Calculated properties

Task: estimate the BEEF-vdW result for GeHfIrLi [F-43m].
Answer: mean atomic volume 15 Å³/atom

Q: What does r2SCAN give for chalcopyrite As₂CdSn?
A: The mean atomic volume is 28 Å³/atom.

Q: What does r2SCAN give for BiCa₂K₂Sb [P4mm]?
A: The formation enthalpy is -0.9 eV/atom.

Q: What does PBEsol give for HfO₄W [Imm2]?
A: The calculated density is 6.018 g cm⁻³, the mean nearest-neighbour (NN) spacing is 1.926 angstrom, the unit cell dimension a is 3.958 angstrom, the cell length b is 6.432 angstrom, the cell length c is 9.242 angstrom and the avg. NN distance at the Hf site (5 neighbors) is 2.020 angstrom.

Q: What does PBEsol give for Cd₂LaMg [Fm-3m]?
A: The ρ(300 K) is 17 micro-ohm cm.

Task: estimate the PBEsol0 result for Cs2Na2SIBr [I4mm].
Answer: computed VBM–CBM gap 3.8 eV

Task: estimate the PBEsol result for PbV₃ [Cmcm] (keeping the Ti₃Pb lattice) (remark: without LO-TO splitting).
Answer: ω_max(Γ) 267 cm^-1

In the lab, unstrained AuV3 (A15, Pm-3n) shows a band gap of 0 eV (a metal, no gap).
Task: estimate the HSE06 result for A15 AuV₃ (ε_biax = +1.2% in the (001) plane).
Answer: computed VBM–CBM gap 0.0 eV